First-principles data

ωB97M-V//r²SCAN+rVV10 with a CCSD(T) cluster correction gives the reaction O-SiMe2(NMe2)* + H2O + H2O → O-SiMe2(OH)* + HNMe2 + H2O (co-reactant's ligand exchange; following O-H* + SiMe2(NMe2)2 → O-SiMe2(NMe2)* + HNMe2; the grafted Si is bonded to one O of the surface) on α-cristobalite SiO2(101) with 4.9 single silanols per nm² (1.63 nm² cell) (remark: not checked against measurements) a co-adsorption energy of the two molecules in the initial state, with negative values meaning binding of -0.71 eV, an energy of reaction between isolated reactants and isolated products of -0.26 eV, a reaction energy from separated reactants to adsorbed products, before desorption of -1.15 eV and an energy change on desorption of both gaseous reaction products of 0.90 eV.
RPBE//r²SCAN+rVV10 predicts that the etch step (*Si)(*SiH)2SiH + HF(g) + NH3(g) → (*Si)(*SiH)2SiF + H2(g) + NH3(g) (HF replacing H, with NH3 as the proton's relay) on H-terminated Si(110) (one H per surface Si atom) (periodic slab with a lateral area of 1.25 nm²) (remark: not checked against measurements) has an energy change on co-adsorbing the two unreacted molecules (negative means bound) of -0.45 eV, an E(separated products) − E(separated reactants) of -0.85 eV, a reaction energy from separated reactants to adsorbed products of -0.74 eV and an energy change on desorption of both gaseous product molecules of -0.11 eV.